amorphous SiO$_{2}$ slab bearing 4.1 OH per square nanometer of surface, band of the C-H stretch of CH bonded to two C and Ru (4 modes per cell) at the reacting site before the step O-H* + O-Ru(EtCp)* → (O)2Ru* + EtCpH (earlier: Ru(EtCp)(dmpd) binds at O-H and loses dmpd as Hdmpd; dmpd = 2,4-dimethylpentadienyl), supercell cross-section 1.5 nm² by rev-vdW-DF2 (remark: such values missed their lab check in r2SCAN+rVV10; one small patch, and a learned potential made the glass) => intensity-weighted mean harmonic frequency 3126 1/cm